1. zinc blende boron monophosphide: GW (G0W0@PBE) calculated band gap 1.90 eV [expt.: band gap = 2.1 eV (zincblende, 300 K)]
2. SnGeSe₂ in Pmc2₁, +1% biaxial (001) strain at constant perpendicular cell length: DFT (LDA) calculated band gap 0.56 eV
3. B2 AuLu in Pm3̄m, -3% equibiaxial strain in (111): DFT (r2SCAN) calculated band gap 0.00 eV [expt.: unstrained AuLu (CsCl type, Pm-3m): band gap = 0 eV (a metal, no gap)]
4. SrAl2HfO6 in P4/mmm: DFT-PBEsol calculated band gap 2.12 eV
5. Nb₂LiAgO₆ in R3, cell parameters taken from NaLiNb₂O₆: PBEsol0 calculated band gap 4.17 eV
6. beta-trisilicon tetranitride, uniaxial [0001] strain of +1.6%: PBE+D3(BJ) calculated band gap 3.74 eV [expt.: unstrained Si3N4 (amorphous): band gap = 5.0 eV (298 K)]
7. Ti₂RhRu in P4/mmm: DFT-PBE calculated band gap 0.00 eV
8. 2H-tungsten(IV) selenide, +0.5% equibiaxial strain in (0001): HSE06@PBE calculated band gap 1.26 eV [expt.: WSe2 (P63/mmc): band gap = 1.2 eV (n-type)]
9. silicon(IV) oxide in C222₁, +2% biaxial (001) strain at constant perpendicular cell length: WC calculated band gap 5.76 eV [expt.: unstrained SiO2 (hexagonal, P3121): band gap = 8.9 eV (direct)]
10. NiRuSi₄ in R3̄m, at 3 GPa: RPBE calculated band gap 0.00 eV
11. red copper oxide in Pn3̄m, +6.75% [001]/[110] shear strain: GW (G0W0@PBE) calculated band gap 1.19 eV [expt.: unstrained Cu2O (Pn-3m): band gap = 2.1 eV (direct)]
12. HfSiO4 in Cmmm: B3LYP calculated band gap 3.92 eV [expt.: HfSiO4 (amorphous): band gap = 6.0 eV]
13. InSc₃N₄ in R3̄m, -1% equibiaxial strain in (0001): DFT-PBEsol calculated band gap 0.50 eV
14. cubic calcium difluoride, +2.4% equibiaxial strain in (001): GW (G0W0@PBE) calculated band gap 10.24 eV [expt.: unstrained CaF2 (Fm-3m): band gap = 11.8 eV]
15. Zr₂Hf₃C₅ in C2/m, uniaxial [001] strain of +0.8%: DFT-PBE calculated band gap 0.00 eV
16. CdHg3Zn2O6 in P3m1, at 9 GPa: hybrid DFT (HSE06) calculated band gap 0.00 eV